| formula | space group | theory | resistivity times mean free path along worst axis [×10⁻¹⁶ Ω m²] |
|---|---|---|---|
| Mg5In4Sn | P4/mmm | r²SCAN | 11.8 |
| ordered Ag3In0.8Ga0.2 | P4/mmm, tetragonal | r²SCAN | 11.6 |
| Ba3PAt2 | C2/m, monoclinic | r2SCAN+rVV10 | 50.2 |
| AgPd3Te6 | R3, rhombohedral | r2SCAN+rVV10 | 26.3 |
| Ca2Pd2Al | Immm, orthorhombic | r²SCAN | 34.2 |
| NdCuAl3 | I4mm, tetragonal | r²SCAN | 22.9 |
| Ba3Pt8Ga | R3m, rhombohedral | r²SCAN | 29.1 |
| CaLa2Pt4Ge3 | P-4m2 | r²SCAN | 24.5 |